Simulation summary

LAK on r²SCAN+rVV10 geometries run on 2H-MoTe2 (P63/mmc) with P on 1% of the Te sites (2.6×10²⁰ cm⁻³), bulk layered crystal, periodic array of neutral dopants, at the undoped r2SCAN+rVV10 lattice, no spin-orbit coupling (remark: not checked against measurements; the valence band edge is ill-defined) finished: theoretical mean energy of the minority-spin impurity band in the gap (above the valence band edge) = 0.28 eV, theoretical bottom of the minority-spin impurity band in the gap (above the valence band edge) = 0.27 eV, theoretical top of the minority-spin impurity band in the gap (above the valence band edge) = 0.29 eV, filling of the minority-spin impurity band in the gap = 0.0 %, share on P of the minority-spin impurity band in the gap = 15 %, share on P's neighbors of the minority-spin impurity band in the gap = 20 %
r²SCAN+rVV10 run on wurtzite-phase Al0.67Sc0.33N (0001) layer between two grounded Ti-terminated TiN (111) contacts, 8 cation planes thick, ordered alloy with zigzag chains of the rarer cation, rock-salt TiN strained to fit the film, abrupt single-domain model, with Pt in place of the metal of the electrode's first plane at its top interface, polarized away from the top interface, at the interface that the polarization points away from (remark: not checked against measurements; the electrode is strained by up to 5.6%; an electrode reconstructed) finished: distance from the film's outermost cations to the electrode's first plane = 2.49 Å, buckling of the electrode's first plane = 0.09 Å, Bader charge of the nearer half of the electrode = 0.48 e/nm², mean Bader charge of the film's outermost N = -1.85 e, greatest height of the film's N beyond its outermost cations = 0.67 Å
r2SCAN run on amorphous GaZnO_x (Ga/Zn = 1/2), O atom (bonded to 2 Ga and 1 Zn; 3.68 Å from the defect) at interstitial H (charge -1; as a hydroxyl; nearest metals Zn at 2.4 Å, Ga at 2.6 Å, Zn at 2.6 Å, Ga at 2.6 Å and Zn at 3.0 Å) (remark: not checked against measurements; a learned potential made the glass; metals trap two of the electrons, and in HSE06 such forms are almost never as stable as charge +1; without the cell's charged background, about 0.2 eV higher per unit of positive charge; with the core hole its sign may differ) finished: initial-state O 1s binding-energy shift (relative to its element's mean in the defect-free film) = 0.04 eV, initial-state O 1s binding-energy shift (relative to the same atom without the defect) = 0.16 eV
optB88-vdW//rev-vdW-DF2 run on Rh(CH2CHCH2)3* + O* → Rh(CH2CHCH2)2* + CH2CH(CH2)O* on Rh(211) predosed to 7.9 O per nm², supercell area of 1.78 nm² (remark: the same calculation in rev-vdW-DF2 missed its lab check on clean surfaces' barriers; the barrier may be far too high, as the path may not begin at the reactant's lowest pose; the surface itself rearranges; the layer rearranges into a higher form than its reference, and a lower one may exist; only an estimate, as no saddle converged; it binds differently on the clean surface; the clean surface's cell may differ in width; the clean surface's value is doubtful) finished: energy of the transition state less that on the clean surface, both relative to the gas = 4.16 eV
r²SCAN+rVV10 run on SiH2(NHtBu)2 adsorbed on W(110), with half a layer of O in threefold hollows (2×1), coverage 0.59 × 10¹⁴ cm⁻², molecular state (remark: not checked against measurements; at best metastable, as a reacted form is lower in r2SCAN+rVV10) finished: adsorption energy (negative if bound) = -1.47 eV
B3LYP-D4/C-PCM run on cleavage of the Al–N bond by HF in water for the AlCl2(H2O)-NHAl(OH)2(H2O) cluster model of AlN, 3 extra explicit H2O, [etchant] = 1 M, incoming ligand coordinates to the metal first (remark: this method missed its lab check; the metal has fewer neighbors than in many solids, so may react far more easily than its film; the metal may hold too few waters; ωB97M-V's barriers on metals are below measured ones; forms with a further bridge, which can be much lower, were left out) finished: Gibbs energy rise at 25 °C (between the two points that set ωB97M-V's barrier) = 35.9 kJ/mol
PBEsol run on Σ3 (112)[1-10] symmetric tilt grain-boundary diffusion of the substitutional P–vacancy pair, vacancy on Al sites, in CsCl-type IrAl (remark: not checked against measurements) finished: migration barrier (along [1-10]) = 2.67 eV, migration barrier (along [11-1]) = 3.07 eV, migration barrier in the easiest direction minus the bulk's = 0.11 eV, migration barrier in the easiest direction minus the bulk's, plus the segregation energy = -0.62 eV
HSE06 (partly with r²SCAN force constants) + T-matrix and Boltzmann transport run on rhombohedral ZnInGaO4 (R3m, #160), Hf_Ga, ordered host, 1×10²⁰ defects per cm³ in charge state +1, at 300 K, within the RTA, excluding free-carrier scattering (remark: the same calculation in r2SCAN missed its lab check on dopants that give free carriers; the defect's scattering is probably a little low; the real, disordered material conducts heat much less well) finished: phonon mean free path (below which 50% of the heat is carried) = 180 nm
HSE06 on r²SCAN+rVV10 geometries run on TiO2 in the rutile structure with Bi on 1 of the Ti sites and F on 1 of the O sites in 16 formula units, lowest-energy configuration found, zero stress, space group Fmm2 (remark: not checked against measurements; the rutile cell can't hold a distortion that may lower it) finished: theoretical band gap = 2.70 eV
RPBE on rescaled PBEsol geometries run on hexagonal Co (P6_3/mmc, #194), free-standing (0001) nanofilm (thickness 0.79 nm), 4-atomic-layer slab, ordered Cl adsorption on the top side at a coverage of 9.6 × 10¹⁴ atoms/cm², conduction along [1-100] at 300 K (remark: not checked against measurements; a lower magnetic state may have been missed; the adsorbed atoms are so close that they probably repel and overlap) finished: ballistic conductance per width = 11.1 G₀/nm, ballistic conductance per cross-sectional area = 1.06 ×10¹⁵ S/m², ratio to the bulk's ballistic conductance per area = 1.02, ratio to the bulk's conductivity (at the same constant relaxation time) = 1.04, share of the ballistic conductance in the majority spin channel = 49 %, ratio to the clean film's ballistic conductance (along the same crystal direction) = 0.980
PW6B95-D3(BJ)//ωB97X-D3(BJ) run on gas-phase abstraction Rh(C2H4)2(acac) + O → Rh(CH3C(O)CHC(CH2)O)(C2H4)2 + OH, acac: acetylacetonate (remark: the same calculation in ωB97M-V missed its lab check on transition metals' reaction enthalpies) finished: reaction enthalpy at 298 K = -38.4 kJ/mol
HSE06 on r²SCAN geometries run on Cl-substituted monolayer MoS2 (1.4 Cl per nm² on S sites), recoil ejection of Mo from the surface, Mo kicked along the outward surface normal, bonded by 5 Mo-S and 1 Mo-Cl bonds, 1.77 Å beneath the topmost atom, 1.40 nm² supercell, T = 0 K (remark: not checked against measurements) finished: frozen-atom removal energy (to take neutral Mo far away with every atom frozen) = 11.05 eV